monoclinic CaTlSbBr2Cl4 (No. 5), +3% uniaxial strain along [001], other dimensions held | DFT-r2SCAN (remark: without LO-TO splitting) | highest zone-center phonon frequency: 235 cm⁻¹
cubic CuAl (No. 221), +2.4% biaxial strain in the (001) plane, other dimensions held | DFT-PBEsol (remark: without LO-TO splitting) | highest zone-center phonon frequency: 227 cm⁻¹
Na2CuAs (Cmcm), -2% uniaxial strain along [001] | SevenNet-l3i5 (machine-learned potential) (remark: without LO-TO splitting) | highest zone-center phonon frequency: 265 cm⁻¹
K2Na2MgZn3P4 (Fmm2) | MACE-MPA-0 (machine-learned potential) (remark: without LO-TO splitting) | highest zone-center phonon frequency: 313 cm⁻¹
K2SCl4 (I4/mmm) | vdW-DF2 (remark: without LO-TO splitting) | highest zone-center phonon frequency: 227 cm⁻¹
CaSnTe2 (P4/mmm) | DFT-PBEsol (remark: without LO-TO splitting) | highest zone-center phonon frequency: 172 cm⁻¹
trigonal Cd2ZnS3 (No. 156) | DFT-PBEsol (remark: without LO-TO splitting) | highest zone-center phonon frequency: 325 cm⁻¹
orthorhombic InSbS3 (No. 36), +1.2% uniaxial strain along [010] | rVV10 (remark: without LO-TO splitting) | highest zone-center phonon frequency: 294 cm⁻¹
tetragonal WPd2Ag (No. 123), +0.75% biaxial strain in the (001) plane | DFT-HSE06 (remark: without LO-TO splitting) | highest zone-center phonon frequency: 213 cm⁻¹
tetragonal LaRh2Si2N (No. 139), +1.5% biaxial strain in the (100) plane | HISS (remark: without LO-TO splitting) | highest zone-center phonon frequency: 949 cm⁻¹
cubic Al3Y (No. 221), on the lattice of Mg3Y | rev-vdW-DF2 (remark: without LO-TO splitting) | highest zone-center phonon frequency: 176 cm⁻¹
monoclinic Sr2InBiO6 (No. 12) | DFT-PBEsol (remark: without LO-TO splitting) | highest zone-center phonon frequency: 643 cm⁻¹
K5AuO2S (P4/mmm) | HSE03+SOC (remark: without LO-TO splitting) | highest zone-center phonon frequency: 617 cm⁻¹
tetragonal Sr2AuSb (No. 123) | PET-OMat-S (machine-learned potential) (remark: without LO-TO splitting) | highest zone-center phonon frequency: 136 cm⁻¹
Ga4Al3P3Sb4 (R3m), +4.5% shear strain between [0001] and [1-100] | DFT-r2SCAN (remark: without LO-TO splitting) | highest zone-center phonon frequency: 434 cm⁻¹
trigonal Ni2CuAl3 (No. 164) | MACE-MPA-0 (machine-learned potential) (remark: without LO-TO splitting) | highest zone-center phonon frequency: 323 cm⁻¹
stannite Cu2HgSnSe4, +1.5% shear strain between [001] and [110] | DFT-PBEsol (remark: without LO-TO splitting) | highest zone-center phonon frequency: 224 cm⁻¹
orthorhombic ZrMoS4 (No. 59) | GFN1-xTB (tight binding) (remark: doubtful: it relaxed to a cell whose proportions differ from the given one's by over 8%; without LO-TO splitting) | highest zone-center phonon frequency: 341 cm⁻¹
triclinic Al2SeSCl2 (No. 2) | HSE06+D3 (remark: without LO-TO splitting) | highest zone-center phonon frequency: 577 cm⁻¹
tetragonal AgCu2I4 (No. 111), +2.4% biaxial strain in the (001) plane, other dimensions held | PET-MAD-S 1.6 (machine-learned potential) (remark: without LO-TO splitting) | highest zone-center phonon frequency: 148 cm⁻¹
rhombohedral HgZn5S4Te2 (No. 146), +3% shear strain between [11-20] and [0001] | DFT-PBEsol (remark: without LO-TO splitting) | highest zone-center phonon frequency: 317 cm⁻¹
orthorhombic CdZn4Se3Te2 (No. 44) | DFT-r2SCAN (remark: without LO-TO splitting) | highest zone-center phonon frequency: 220 cm⁻¹
ScHf4Ti (Amm2), +2.4% biaxial strain in the (100) plane | PET-OMat-S (machine-learned potential) (remark: without LO-TO splitting) | highest zone-center phonon frequency: 197 cm⁻¹
Ta4Nb4MnFe (Cmmm), +2.4% uniaxial strain along [010], other dimensions held | MACE-MPA-0 (machine-learned potential) (remark: without LO-TO splitting) | highest zone-center phonon frequency: 235 cm⁻¹
Li2NaInCl6 (R3) | DFT-PBEsol (remark: without LO-TO splitting) | highest zone-center phonon frequency: 287 cm⁻¹
orthorhombic Ta2Ni (No. 69) | HSEsol (remark: without LO-TO splitting) | highest zone-center phonon frequency: 227 cm⁻¹
Ga8TeSe7 (P3m1) | PET-MAD-S 1.6+D3(BJ) (machine-learned potential) (remark: without LO-TO splitting) | highest zone-center phonon frequency: 306 cm⁻¹
cubic NiAu2Zn (No. 225) | PET-OMat-S (machine-learned potential) (remark: without LO-TO splitting) | highest zone-center phonon frequency: 168 cm⁻¹
Ti2MoSi6 (C222) | DFT-r2SCAN (remark: without LO-TO splitting) | highest zone-center phonon frequency: 417 cm⁻¹
tetragonal BeCd3S4 (No. 121) | N12 (remark: without LO-TO splitting) | highest zone-center phonon frequency: 544 cm⁻¹
ZrAuAl (P63/mmc), +3% uniaxial strain along [11-20], other dimensions held | DFT-PBEsol (remark: without LO-TO splitting) | highest zone-center phonon frequency: 305 cm⁻¹
Na2CaHfTe4 (P2/m), at 8 GPa | DFT-r2SCAN (remark: without LO-TO splitting) | highest zone-center phonon frequency: 255 cm⁻¹